formula & symmetry & functional & remark & formation energy per atom [eV atom⁻¹] \\
\hline
NbCo3Si2 & P4/mmm & LDA & doubtful: it includes the strain energy of another functional's geometry & -0.56 \\
monoclinic CuAgSi$_{4}$Sb$_{6}$ & Cm & PBEsol & - & 0.19 \\
hexagonal Nb$_{4}$VC$_{3}$ & P6$_{3}$/mmc & r2SCAN & - & -0.52 \\
trigonal W$_{3}$VSe$_{3}$Te$_{5}$ & P3m1 & rev-vdW-DF2 & - & -0.27 \\